Simulation summary

Calculations on BeCd<sub>2</sub> [C2/c] with PBEsol (remark: doubtful: the cell and its end members may not have kept one structure) yield an energy of mixing from Be and Cd in the P63/mmc structure of 240.3 meV/atom.